Computed values

When an O vacancy with added F near the interface of orthorhombic Hf0.5Zr0.5O2(100) on amorphous SiO2 (at a depth of 1.9 Å in amorphous SiO2 from interface 1) is calculated with r²SCAN (remark: one site in one model; not checked against measurements), the binding energy (positive if bound) relative to interstitial F 5.9 Å into the amorphous SiO2 (Fermi level at mid-gap of orthorhombic Hf0.5Zr0.5O2) is 2.17 eV and the binding energy (positive if bound) relative to interstitial F 5.9 Å into the amorphous SiO2 (Fermi level at the CBM of orthorhombic Hf0.5Zr0.5O2) is 1.62 eV.